First-principles data

r2SCAN+U gives La2AgFeO6 [P21/c] a volume of 13.0 Å³ per atom. DFT-r2SCAN gives V6PtSi [Pm-3] a volume of 13.3 Å³ per atom. diffusion Monte Carlo on cohesion (with LDA's fixed nodes, against r2SCAN) gives YBO2Se [Cmc21] a correction by diffusion Monte Carlo to the cohesive energy of 0.04 eV per atom. DFT-r2SCAN gives Ti2CoH6 [Fm-3m] a formation energy of -0.25 eV per atom.